Computed values

LiSc2MoC2 in #187 by r2SCAN meta-GGA => ρ 3.91 g/cm^3, E_hull (compound itself excluded from the hull) 80 meV/atom, DOS at E_F 0.34 per eV per atom
ZnMn2Te4 in #82 by r2SCAN meta-GGA => ρ 5.26 g/cm^3, E_hull (compound itself excluded from the hull) 149 meV/atom, cohesive energy 2.78 eV atom⁻¹, DOS at E_F 0.38 per eV per atom